Calculated properties

Crystal	Theory	Remark	Dissociation energy at 0 K [eV]
the gas-phase dissociation BiPh2⁻ → BiPh⁻ + Ph	ωB97M-V//ωB97X-D3(BJ)	not checked against measurements	2.38
the gas-phase dissociation BBrI⁺ → BI⁺ + Br	ωB97M-V//ωB97X-D3(BJ)	not checked against measurements	5.23
MnCl(CO)2⁺ → MnCl(CO)⁺ + CO (gas phase)	ωB97M-V//ωB97X-D3(BJ)	not checked against measurements	0.81
gas-phase dissociation ScCl2(OiPr)⁺ → ScCl2⁺ + OiPr	ωB97M-V//ωB97X-D3(BJ)	not checked against measurements	2.54